{"compound": "Mn3Ta6O11", "space_group": "#164", "method": "r²SCAN+U", "remark": "the magnetic order is undecided", "maximum local magnetic moment [Bohr magnetons]": 4.21, "saturation magnetic polarisation J_s [T]": 0.00, "magnetic energy difference ΔE = E_other − E_FM (lowest-energy other order) [meV per magnetic atom]": -29}
{"compound": "Ni3PdPt2O9", "space_group": "#147", "system": "gap: HSE06, wavelength: 248, period: 100, width: 30, height: 170", "method": "Meep, on r²SCAN+U with the gap of HSE06", "wire-grid polarizer extinction ratio at 248 nm [dB]": 60.3, "wire-grid transmission for the passed polarisation at 248 nm [%]": 36}
{"compound": "2H-TaS2", "method": "r²SCAN+rVV10, with independent particles", "k_film(365 nm)": 1.06, "film refractive index at 365 nm": 3.22}
{"compound": "CrPd", "space_group": "#63", "method": "DFT-r2SCAN", "bulk modulus B [GPa]": 138}
{"compound": "Pr2MgNiO6", "space_group": "#11", "method": "r²SCAN, harmonic", "ω_max (r2SCAN) [1/cm]": 733, "min. cell-doubling phonon freq. (r2SCAN, imaginary as negative) [1/cm]": 53, "ratio of upper to lower edge energy of the lowest-energy phonon gap with the r2SCAN meta-GGA (taken as 1 if gapless)": 1.02, "one-dimensional root-mean-square displacement of nickel at 0 K from r2SCAN [Å]": 0.0331, "Ni phonon band center from r2SCAN [1/cm]": 344, "⟨F⟩_Ni (r²SCAN) [N/m]": 500}
{"compound": "Ca3Fe7Si6O24", "space_group": "C2", "method": "r²SCAN+U, with HSE06's ε∞", "ε(0)": 16.4}
{"compound": "Na5Li2Te2", "space_group": "#129", "method": "DFT-r2SCAN", "lowest of the three principal plasma energies [eV]": 0.13, "ω_p,mid/ω_p,max (principal values)": 1, "solar absorptance of a flat surface [%]": 48, "visible light transmittance of a film 10 nm thick [%]": 93, "−ε_1/ε_2 at 800 nm": 7.19, "optical reflectivity at a wavelength of 800 nm [%]": 86}
{"compound": "Cu4MgNb2Te8", "space_group": "#121", "method": "perturbation theory (r²SCAN)", "clamped-ion permittivity ε_∞ used for AMSET transport calculations": 7.9}
{"compound": "CdSn2O5", "space_group": "#15", "method": "r²SCAN+rVV10", "G [GPa]": 61, "modulus of elasticity in tension [GPa]": 163}
{"compound": "YCBr", "space_group": "#12", "method": "r²SCAN+D4", "calculated density [g/cm³]": 4.59, "energy above the convex hull of competing phases [meV/atom]": -6, "total DOS at the Fermi energy [per eV per atom]": 0.25}
{"compound": "TiMoSi4", "space_group": "#22", "system": "spin-orbit: if heavy", "method": "DFT-r2SCAN", "electrical resistivity of a square nanowire 8 nm wide at room temperature (r2SCAN, with any SOC correction) [uOhm cm]": 41.6}
{"compound": "Be3SiAs2Se2", "space_group": "P-4m2", "method": "HSE06 with spin-orbit coupling where it matters, over all directions", "CBM effective mass [mₑ]": 0.34}